When B₃Ca₄LiN₆ in #229 is calculated with r2SCAN+rVV10, the formation energy is -1.4 eV per atom.